Task: estimate the MACE-MPA-0 (machine-learned potential) result for the (010) surface of In3GaP4 (Cm) (4.1 Å film).
Answer: surface energy 0.5 J/m²

Q: What does r²SCAN give for AlB2-type niobium diboride(10$\bar{1}$1) surface (No. 191) (12.5 Å film)?
A: The surface energy is 1.8 J/m².

Q: What does LDA (VWN) give for orthorhombic Au$_2$AgSn(110) surface (No. 63) (10.2 Å film) (remark: doubtful: it includes the strain energy of another functional's geometry)?
A: The surface energy is 1.0 J/m².

Task: estimate the PBE+D4 result for orthorhombic KNaTe(001) surface (No. 62) (14.1 Å film) (remark: doubtful: it includes the strain energy of another functional's geometry).
Answer: surface energy 0.3 J/m²

Task: estimate the MEAM (force field) result for the (110) surface plane of Pd (palladium) (11.1 Å film).
Answer: surface energy 1.7 J/m²
Experimentally, Pd (fcc, Fm-3m) has a mean surface energy of 2.1 J/m².

Task: estimate the PET-MAD-S 1.6 (machine-learned potential) result for tetragonal IrRh$_2$Sn(100) surface (No. 139) (5.9 Å film).
Answer: surface energy 1.8 J/m²

Q: What does DFT-LDA give for rock-salt thallous iodide(001) surface (14.2 Å film) (remark: doubtful: it includes the strain energy of another functional's geometry)?
A: The surface energy is 0.1 J/m².

Q: What does PET-MAD-S 1.6 (machine-learned potential) give for the (001) surface plane of cubic Fe (elemental iron) (No. 225) (15.3 Å film)?
A: The surface energy is 3.6 J/m².
When Fe (phase not stated) is measured, the mean surface energy is 2.1 J/m² (generally measured just below melting point).

Task: estimate the r2SCAN+D3(BJ) result for the (11-20) surface of LiAlPI (R3m) (6.3 Å film) (remark: doubtful: it includes the strain energy of another functional's geometry).
Answer: surface energy -0.2 J/m²

Q: What does GGA-PBE give for the (11-20) surface of Si2CGe (P3m1) (8.7 Å film)?
A: The surface energy is 0.2 J/m².

Task: estimate the PET-MAD-S 1.6+D3(BJ) (machine-learned potential) result for the (11-20) surface of ScInAl2N4 (R-3m) (7.7 Å film).
Answer: surface energy 3.0 J/m²

Q: What does GGA-PBEsol give for the (010) surface plane of orthorhombic ZrAs$_2$ (zirconium diarsenide) (No. 62) (7.3 Å film) (remark: doubtful: it includes the strain energy of another functional's geometry)?
A: The surface energy is 1.5 J/m².

Task: estimate the GGA-PBE result for the (001) surface of B20 MnSi (P213) (6.8 Å film).
Answer: surface energy 2.1 J/m²

Q: What does GGA-PBE give for tetragonal TaWO$_4$(110) surface (No. 109) (4.9 Å film) (remark: doubtful: it includes the strain energy of another functional's geometry)?
A: The surface energy is 1.4 J/m².

Q: What does PET-OMAD-S (machine-learned potential) give for the (110) surface of rock-salt PbSe (Fm-3m) (4.4 Å film)?
A: The surface energy is 0.3 J/m².

Q: What does GGA-PBE give for rhombohedral GaAlO$_3$(0001) surface (No. 148) (4.5 Å film)?
A: The surface energy is 1.0 J/m².

Task: estimate the rev-vdW-DF2 result for the (010) surface of Hf2Ti2CN (Cmmm) (7.6 Å film) (remark: doubtful: it includes the strain energy of another functional's geometry).
Answer: surface energy 2.8 J/m²

Task: estimate the GGA-PBE result for monoclinic Ti$_2$SiGe(100) surface (No. 12) (4.4 Å film).
Answer: surface energy 0.9 J/m²

Q: What does EAM (force field) give for monoclinic MoAg(010) surface (No. 11) (6.1 Å film) (remark: doubtful)?
A: The surface energy is 1.5 J/m².

Task: estimate the GGA-PBEsol result for orthorhombic Al$_3$As$_2$Sb(100) surface (No. 44) (4.1 Å film).
Answer: surface energy 0.6 J/m²

Q: What does GGA-PBEsol give for hexagonal CoAg(11$\bar{2}$0) surface (No. 187) (5.3 Å film)?
A: The surface energy is 1.4 J/m².

Task: estimate the GGA-PBEsol result for the (100) surface plane of tetragonal LaCuOSe (lanthanum copper oxyselenide) (No. 129) (4.0 Å film).
Answer: surface energy 0.7 J/m²

Task: estimate the RPBE result for the (110) surface of zinc-blende ZnS (F-43m) (7.7 Å film) (remark: doubtful: it includes the strain energy of another functional's geometry).
Answer: surface energy 0.4 J/m²

Task: estimate the GGA-PBEsol result for the (010) surface of GeSi2N4 (P21/m) (5.9 Å film).
Answer: surface energy 2.5 J/m²